{"compound": "orthorhombic La6In2GaGe", "space_group": "#22", "method": "LDA", "remark": "doubtful: the cell and its end members may not have kept one structure", "energy of mixing from La3InGa and La3InGe in the Fmmm structure [meV/atom]": -2.458}